Sr<sub>2</sub>CaMgO<sub>4</sub> (Cmmm, #65)
functional: HLE16
ε<sub>∞</sub> (isotropic average): 3.254
isotropically averaged refractive index n(λ → ∞): 1.804